Simulation summary

compound & space group & method & remark & theoretical electronic band gap [eV] \\
\hline
monoclinic aluminum vanadium oxide (AlVO$_{3}$) & P2$_{1}$/m, #11 & HSE06 & - & 3.51 \\
orthorhombic strontium zinc uranium sulfide (Sr$_{2}$ZnUS$_{5}$) & Cmc2$_{1}$, #36 & HSE06 & - & 2.04 \\
Y4GeTeS2 & P2/m & r2SCAN & - & 0.00 \\
monoclinic ZnCeB$_{5}$O$_{10}$ & P2$_{1}$/c, #14 & HSE06 & - & 4.70 \\
perovskite TiLaO$_{2}$N & Imma, #74 & HSE06 & - & 2.06 \\
K2TaVO6 & P4mm & r2SCAN & - & 1.03 \\
MgTi8O16 & P1 & HSE06 & - & 1.18 \\
trigonal ZrP$_{2}$O$_{6}$F$_{2}$ & P-3m1, #164 & r2SCAN+rVV10 & - & 4.80 \\
Y6SnSe2S3 & C2/m & HSE06 & - & 0.00 \\
tetragonal Heusler SnFeRh$_{2}$ & - & HSE06 & - & 0.00 \\
monoclinic AuGe$_{13}$Si$_{17}$P & Pm, #6 & HSE06 & - & 0.00 \\
rhombohedral YBiB$_{2}$O$_{6}$ & R-3, #148 & GW (G0W0@r2SCAN) & - & 5.93 \\
Ba3Al2Si3 & Cmcm & HSE06 & - & 0.00 \\
monoclinic sodium cadmium iridium oxide (Na$_{3}$Cd$_{2}$IrO$_{6}$) & C2/m, #12 & HSE06 & - & 1.25 \\
cubic francium potassium lanthanum iodide (Fr$_{2}$KLaI$_{6}$) & Fm-3m, #225 & HSE06 & - & 4.40 \\
orthorhombic UON & Pnma, #62 & r2SCAN & - & 0.39 \\
monoclinic magnesium gallium oxide (MgGa$_{2}$O$_{4}$) & Cm, #8 & HSE06 & - & 4.55 \\
orthorhombic WO$_{2}$F$_{2}$ & Cmcm, #63 & GW (G0W0@r2SCAN) & - & 5.04 \\
tetragonal potassium copper palladium fluoride (K$_{3}$Cu$_{2}$PdF$_{9}$) & P4/mmm, #123 & r2SCAN+U & - & 1.45 \\
tetragonal cesium rubidium lead chloride (Cs$_{2}$RbPb$_{2}$Cl$_{7}$) & I4/mmm, #139 & HSE06 & - & 3.17 \\
BaHoCo4O7 & Cmc21 & r2SCAN+U & 4f levels left out & 1.06 \\
orthorhombic magnesium scandium titanium sulfide (MgScTiS$_{4}$) & Imma, #74 & HSE06 & - & 1.34 \\
trigonal thallium strontium uranium bromide (TlSrUBr$_{6}$) & P-31c, #163 & HSE06 & - & 3.02 \\
tetradymite (Bi$_{14}$Te$_{13}$S$_{8}$) & R-3, #148 & HSE06 & - & 0.83 \\